Simulation summary

P1 Se1 (C2/m, #12) | r2SCAN+rVV10 | formation energy: -0.01 eV/atom
C₁₀H₁₂CuN₄O₆S₂ (P1̄, #2) | r2SCAN+rVV10 | formation energy: -0.40 eV/atom